* alpha-quartz germanium dioxide (space group P3121, #152), yttrium-for-germanium substitution, charge 0, spin 1/2, about C1 symmetry, nucleus: Ge with 4 O at 1.74 Å, 3.69 Å from the atom with the most spin: DFT-HSE06 (remark: a lower, rearranged state exists; the sign means little, as η is near 1) CQ(⁷³Ge) 10.9 MHz, quadrupole asymmetry parameter 0.95